Computed values

* Cs$_{2}$SiF$_{6}$ (space group Fm$\bar{3}$m), Sb substitutional on Si, sublattice concentration 1/4: BEEF-vdW cell spin magnetic moment 0.999 Bohr magnetons, highest spin moment of any atom 0.292 Bohr magnetons